Task: estimate the DFT (r2SCAN) result for a La$_{\mathrm{Ir}}$ center in IrO$_2$ [P4$_2$/mnm] (chemical potentials bounded by the elemental phases or spontaneous vacancy formation, competing compounds not considered) (remark: not checked against measurements).
Answer: dissolution energy of La from bulk La (Ir-rich) -3.66 eV and dissolution energy of La from bulk La (O-rich) -6.52 eV

Q: What does LAK on r2SCAN geometries give for an In atom (neighbours O at 2.04, 2.09, 2.15 and 2.38 Å; H at 1.80 Å; nearest metal In at 3.29 Å; 1.68 Å from the defect) at an O vacancy holding one H (charge +1; as H on metal; the missing O was bonded to 3 In; nearest metals In at 1.7 Å, In at 2.0 Å, In at 3.3 Å, Zn at 3.5 Å and In at 3.6 Å) in amorphous In-Zn-O with In:Zn = 2:1 (remark: such values missed their lab check, which had only other elements; a learned potential made the glass; includes a lasting rearrangement of the glass)?
A: The indium-115 quadrupolar coupling C_Q is -174 MHz and the electric-field-gradient (EFG) asymmetry η is 0.28.

Q: What does DFT (r2SCAN) give for an O atom (bonded to 1 In and 2 Ga; 3.45 Å from the defect) at interstitial H (charge +1; as a hydroxyl; nearest metals Ga at 2.5 Å, In at 2.6 Å, In at 2.8 Å, In at 3.1 Å and In at 3.3 Å) in amorphous In-Ga-Zn oxide (In:Ga:Zn = 3:2:1) (remark: such values missed their lab check; a learned potential made the glass)?
A: The electric quadrupole coupling constant C_Q of the O-17 nucleus is -4.53 MHz and the electric-field-gradient (EFG) asymmetry η is 0.79.

Task: estimate the DFT (r2SCAN) result for Cd-substituted AlP (F-43m, Al-site dopant fraction 6.25%, dopant concentration 1.5×10²¹ cm⁻³) (neutral dopants in a periodic supercell, undoped r2SCAN lattice parameters, without SOC) (remark: not checked against measurements).
Answer: number of free holes per dopant atom 1